Calculated properties

m-HfO2, Va_O–F_O complex, charge -2, spin 1/2, on the O site with 4 Hf at a mean 2.20 Å and the O site with 3 Hf at a mean 2.08 Å, about C1 symmetry, nucleus: Hf with 6 O at 2.06 to 2.32 Å, with the most spin
functional: PBEsol on HSE06 geometries
remark: hardly checked against measurements for such a metal; the orbital term is left out, and may be large; the isotropic part lacks core polarization
A_iso(¹⁷⁷Hf): 2.08 MHz
b(¹⁷⁷Hf) in A∥ = a + 2b: 5.77 MHz

ordered Hf0.5Zr0.5O2 in Pc, Fe_Hf, polar orthorhombic phase, Hf and Zr in alternate (001) planes, charge +2, spin 2, about C1 symmetry, nucleus: Hf with 7 O at 2.10 to 2.23 Å, 3.7 Å from the atom with the most spin
functional: PBEsol on HSE06 geometries
remark: hardly checked against measurements for such a metal; a lower, rearranged state exists; the ground state is unsure; the isotropic part lacks core polarization
A_iso(¹⁷⁷Hf): -3.01 MHz
b(¹⁷⁷Hf) in A∥ = a + 2b: -0.05 MHz